DFT results

crystal	space group	case	functional	remark	result
MgCdPb2O4	I4mm	-	rVV10	doubtful: the gap is so narrow that the bands may be inverted	m_h* (harmonic average over directions) 1.133 m_0
AgI4In	P2/m	-	PBE+D3(BJ)	-	m_h* (harmonic average over directions) 0.826 m_0; Hill shear modulus 8.53 GPa; isotropic Young's modulus in the Voigt–Reuss–Hill (VRH) scheme 22.01 GPa; Poisson's ratio from the Hill-averaged bulk and shear moduli 0.290
HfS6Sn2	C2/m	two-dimensional crystal, 2L	r²SCAN	-	m_h* (harmonic average over directions) 0.407 m_0
copper(I) iodide	P3m1	two-dimensional crystal, 1L	r²SCAN	-	m_h* (harmonic average over directions) 0.591 m_0
TiAsCl	P3m1	-	PBE+D3(BJ)	-	m_h* (harmonic average over directions) 1.663 m_0; Hill shear modulus 24.74 GPa; isotropic Young's modulus in the Voigt–Reuss–Hill (VRH) scheme 60.53 GPa; elastic constant C11 105.8 GPa; elastic constant C12 24.67 GPa
CdI2-type magnesium iodide	-	two-dimensional crystal, 1L	LDA	-	m_h* (harmonic average over directions) 0.921 m_0
GeSSe3Sn	Pm	-	r2SCAN+D3(BJ)	-	m_h* (harmonic average over directions) 0.545 m_0
BiS3Sb	C2/m	-	PBE+D3(BJ)	doubtful: the gap is so narrow that the bands may be inverted	m_h* (harmonic average over directions) 0.289 m_0
Cl12Cs7Pb2Rb	R32	-	PBE	doubtful	m_h* (harmonic average over directions) 4.787 m_0
Hf3S5Se	R3	sheet, 2 layers	r²SCAN	-	m_h* (harmonic average over directions) 0.267 m_0
Ga3In3Se4Te2	Cm	-	revPBE+D3(BJ)	-	m_h* (harmonic average over directions) 0.150 m_0
Ge3N4O2Si	P1	-	PBE	doubtful	m_h* (harmonic average over directions) 2.646 m_0
MoO6W	P4cc	-	PBEsol	doubtful	m_h* (harmonic average over directions) 1.806 m_0
Al6As2PSb3	Cm	-	PBEsol	-	m_h* (harmonic average over directions) 0.186 m_0
GeMg2P4Si	I-4	-	PBEsol	-	m_h* (harmonic average over directions) 0.335 m_0; Hill shear modulus 31.10 GPa; isotropic Young's modulus in the Voigt–Reuss–Hill (VRH) scheme 81.58 GPa; maximum zone-centre phonon frequency ω_max of the modelled cell 468.8 cm-1; enthalpy of mixing ΔH_mix from the I-42d end members MgSiP2 and MgGeP2 -0.447 meV/atom; Poisson's ratio from the Hill-averaged bulk and shear moduli 0.312
ZrPtS2Se2	Pm	-	PBE+D3(BJ)	doubtful: the gap is so narrow that the bands may be inverted	m_h* (harmonic average over directions) 0.646 m_0